Computed values

DFT-PBE predicts that Pb2Si3CGe4 (Cm) has a cell volume per atom of 21.8 Å^3/atom.
DFT-PBE gives a neutral Li interstitial in CuPt-ordered InGaP2 (R3m) (28-atom cell, from the pure elements) an E_f of 0.15 eV.
r2SCAN+rVV10 predicts that a neutral Se-site vacancy (next to 3 Mo) in MoTaSe2Te2 (P3m1) (simulation box of 24 atoms) has a near-Fermi-level density of states (DOS, window half-width ≈ 0.4 eV) of 0.471 states/eV per atom.
PBE+D3(BJ) predicts that NaCl-type YbS (remark: 4f levels left out) has a calculated Eg^dir of 2.743 eV.
r2SCAN+D3(BJ) predicts that BiSbSTe2 (R3m) (remark: doubtful: it includes the strain energy of another functional's geometry) has a ΔEf of -0.24 eV per atom.
DFT-r2SCAN predicts that a neutral Si-site vacancy (site 4 of 6) in Si6Ge5Sn (P3m1) (simulation box of 36 atoms) (remark: doubtful: the moment doesn't fit the electron count, so bands are partly filled on this k-mesh) has a cell spin magnetic moment of 0.667 μB and a maximum local spin moment of 0.045 μB.
PBE+D3 predicts that ordered InSe0.5S0.5 (R3m) (remark: doubtful: it includes the strain energy of another functional's geometry) has a ΔEf of -0.58 eV per atom.
DFT-r2SCAN gives Zn2Hg2CdTe5(010) surface (Imm2) (thickness t = 8.9 Å) a surface energy σ of 0.21 J m-2.
r2SCAN+D3(BJ) gives TlMoCs2F6(110) surface (Fm-3m) (thickness t = 13.5 Å) a maximum local spin moment of 1.690 μB.
DFT-r2SCAN gives the neutral P self-interstitial in AlGaPAs (R3m) (simulation box of 28 atoms) a displacement d_max of the most displaced host atom of 0.919 Å.
DFT-r2SCAN predicts that a neutral N-on-C antisite in TaTiCN (R3m) (supercell size: 28 atoms, reference: pure elements) has an E_f of -1.03 eV.
DFT-PBEsol gives a neutral Cu interstitial in ordered CdAs0.5P1.5 (C2) (supercell size: 24 atoms, reference: pure elements) an E_f of 0.96 eV.